DFT results

With PET-OMAD-S (machine-learned potential), we obtain for W substituting for Sc in ScZrRuIr (F-43m) (1 in 8) an energy of substitution of 2.8 eV.